Simulation summary

triclinic Ca$_2$MnCrO$_6$ (space group P$\bar{1}$); HSE; sizes of the largest moments within atomic spheres (Mn) 2.60 μB; sizes of the largest moments within atomic spheres (Cr) 1.67 μB
orthorhombic ZrMoN$_2$ (space group Pnma); r²SCAN; bulk modulus 291 GPa
orthorhombic TiTa$_4$W$_3$ (space group Pmmm); r²SCAN; states at the Fermi level per eV per atom of its element (Ti 3d) 1.48; states at the Fermi level per eV per atom of its element (Ta 5d) 0.63; states at the Fermi level per eV per atom of its element (W 5d) 0.55
monoclinic V$_2$Mo$_3$Al (space group C2/m); r²SCAN; field gradient Vzz (Al) 0.76 ×10²¹ V/m²; field gradient's asymmetry (Al) 0.29; quadrupole coupling size (Al) 2.70 MHz; highest NQR line (Al) 0.796 MHz
orthorhombic HoRhGe$_2$ (space group Immm); r²SCAN; electrons per atom (filled shells, Ge 4p) 2.8; band centre from the Fermi level (filled shells, Ge 4p) -3.27 eV
Ni6Sn2Si (space group P-62m); r²SCAN; states at the Fermi level 0.26 per eV per atom
triclinic C$_{20}$H$_{36}$I$_2$N$_4$NiO$_2$ (space group P$\bar{1}$); r2SCAN+rVV10; elastic constant (C11) 22.7 GPa; elastic constant (C12) 5.7 GPa; elastic constant (C13) 7.9 GPa; elastic constant (C22) 25.4 GPa; elastic constant (C23) 7.0 GPa; elastic constant (C33) 19.9 GPa
tetragonal Ta$_2$Rh$_9$Cu (space group P4/mmm); r²SCAN; field gradient Vzz (Ta) -2.24 ×10²¹ V/m²; field gradient's asymmetry (Ta) 0.00; quadrupole coupling size (Ta) 172 MHz; highest NQR line (Ta) 36.8 MHz; field gradient Vzz (Cu) 0.64 ×10²¹ V/m²; field gradient's asymmetry (Cu) 0.00